Tl2ZrBr6 in R-3, Pb substituting for Tl, 1 in 8; r²SCAN+rVV10; substitution energy 1.30 eV
ZrPd3 in I4/mmm; HSE12; density of states within about 0.4 eV of the Fermi level 0.248 states/eV per atom
Zr2Zn3Ga3 in Pmmm, thallium dopant on a gallium site (next to 2 Ga, 6 Zn and 4 Zr), 1 of 12 replaced; WC; density of states within about 0.4 eV of the Fermi level 0.264 states/eV per atom
Fe3SnC in Pm-3m, lead dopant on a tin site, 1 of 8 replaced; r²SCAN+rVV10; density of states within about 0.4 eV of the Fermi level 0.651 states/eV per atom; spin polarisation near the Fermi level -44.31 %; net spin moment of the cell 47.33 μB; largest spin moment on one atom 2.070 μB
Zr4InC2S in P-6m2; vdW-DF-C09; density of states within about 0.4 eV of the Fermi level 0.276 states/eV per atom
Fe3GaSn2 in P6/mmm; r²SCAN+rVV10; largest spin moment on one atom 2.523 μB
Au4In3Sb3 in P3m1, neutral gold vacancy (site 1 of 4), 30-atom supercell; GGA-PBEsol; density of states within about 0.4 eV of the Fermi level 0.380 states/eV per atom
Hf3Si(100) slab in I-4, slab thickness = 10.8 Å; GGA-PBEsol; work function 3.74 eV
SnTiNb2S8 in Cm, sheet, 2 layers; HSE06+D3(BJ); work function 5.97 eV
In2PbF4 in I4/mmm, sheet, 3 layers; vdW-DF3-opt1; cleavage energy 0.42 J/m²
ordered Sn0.25Ge0.75(001) slab in Cmcm, H-terminated 4.2 Å slab; optB88-vdW; calculated band gap 1.46 eV
ordered Hf0.25Zr0.75N(110) slab in P4/mmm, slab thickness = 6.8 Å; GGA-PBEsol; work function 2.30 eV